Computed values

DFT-HSE06 gives Hf4Zn5GaAl6 [Cm] (far pair) (remark: doubtful: the average over energy may be far from the value at the Fermi level itself, and can even change the other way) a density of states within about 0.4 eV of the Fermi energy of 0.229 states/eV per atom.

DFT-HSE06 gives ScHfIrRh [F-43m] a density of states within about 0.4 eV of the Fermi energy of 0.506 states/eV per atom.

DFT-r2SCAN gives V_Sn^{×} in CdSn2Te3 [I4/mmm] (supercell size: 30 atoms) a density of states within about 0.4 eV of the Fermi energy of 0.263 states/eV per atom.

r²SCAN+SOC predicts that Nb_Ta in TaWN [P4/nmm] (1/8 substitution) has a density of states within about 0.4 eV of the Fermi energy of 0.252 states/eV per atom.

rVV10 predicts that Pb substituting for Nb in 1T-NbTe2 [P-3m1] (25% Pb) has a density of states within about 0.4 eV of the Fermi energy of 0.572 states/eV per atom.

DFT-r2SCAN predicts that a neutral In-on-Zr antisite in Zr4InGe [P4/mcc] (24-atom cell) has a density of states within about 0.4 eV of the Fermi energy of 0.736 states/eV per atom.

DFT-r2SCAN gives NiCu5In2 [P4/mmm] a density of states within about 0.4 eV of the Fermi energy of 0.373 states/eV per atom.

DFT-r2SCAN gives Mn3Sn2Se2 [R-3m] a density of states within about 0.4 eV of the Fermi energy of 0.599 states/eV per atom, a DOS spin polarization near EF of -2.08 % and a maximum site-projected spin moment of 2.787 μB.

EV93 gives Au_Ir^{×} (site 3 of 3) in Ir5AuZn6 [Immm] (supercell size: 24 atoms) a density of states within about 0.4 eV of the Fermi energy of 0.364 states/eV per atom.

optPBE-vdW gives F substituting for N (next to 6 Hf) in Hf3ZrN2 [P-3m1] (1 in 12) a density of states within about 0.4 eV of the Fermi energy of 0.640 states/eV per atom.

DFT-r2SCAN predicts that Y9Al3N2 [P-3m1] has a density of states within about 0.4 eV of the Fermi energy of 0.676 states/eV per atom.

optB88-vdW predicts that V_As^{×} in ZrNbCAs [P-3m1] (supercell size: 32 atoms) has a density of states within about 0.4 eV of the Fermi energy of 0.324 states/eV per atom.

r²SCAN-L gives Hf2Ni9Al [P4/mmm] a density of states within about 0.4 eV of the Fermi energy of 0.690 states/eV per atom.

DFT-r2SCAN gives Hf_Ta (site 1 of 2) in Ta4Mo3 [R-3m] (1/16 substitution) a density of states within about 0.4 eV of the Fermi energy of 0.800 states/eV per atom.

DFT (LDA) predicts that Ba5Ga2Al3Sn [P-6m2] (remark: doubtful) has a density of states within about 0.4 eV of the Fermi energy of 0.427 states/eV per atom.

DFT-HSE06 predicts that As substituting for Au in Nb3Au2 [I4/mmm] (1 in 10) has a density of states within about 0.4 eV of the Fermi energy of 0.447 states/eV per atom.

WC gives Fe15Si [Pm-3m] a density of states within about 0.4 eV of the Fermi energy of 0.972 states/eV per atom, a DOS spin polarization near EF of 12.77 % and a maximum site-projected spin moment of 2.380 μB.

DFT (LDA) predicts that Bi2Te3-type In2Te3 [R-3m] has a density of states within about 0.4 eV of the Fermi energy of 0.356 states/eV per atom.

r²SCAN+SOC predicts that V_B^{×} in Ba2CaPt7B2 [C2/m] (supercell size: 36 atoms) has a density of states within about 0.4 eV of the Fermi energy of 0.314 states/eV per atom.

When ZnV2O4 (Fd-3m) is measured, the ordered moment is 0.8 μB (for V). DFT-PBEsol gives ZnV2O4 [R3m] a density of states within about 0.4 eV of the Fermi energy of 0.523 states/eV per atom, a DOS spin polarization near EF of 84.10 % and a maximum site-projected spin moment of 1.593 μB.

LDA (VWN) gives Sb3Se4 [R-3m] a density of states within about 0.4 eV of the Fermi energy of 0.375 states/eV per atom.

DFT (LDA) predicts that Co2Al2Ge [P-3m1] has a density of states within about 0.4 eV of the Fermi energy of 0.615 states/eV per atom.

DFT (LDA) gives PtPdAuBi [F-43m] (remark: doubtful) a density of states within about 0.4 eV of the Fermi energy of 0.393 states/eV per atom.

DFT-PBEsol predicts that YSc2Hf3Ir6 [Immm] has a density of states within about 0.4 eV of the Fermi energy of 0.588 states/eV per atom, a modulus of rigidity (Hill average) of 61.25 GPa, an E_VRH of 166.1 GPa, a highest Gamma-point phonon wavenumber of the calculated cell of 265.9 cm⁻¹, an E_mix (ref. ScHfIr2 and YHfIr2, both I4/mmm) of 4.883 meV atom⁻¹ and a Poisson's ratio νH in the Hill approximation of 0.356.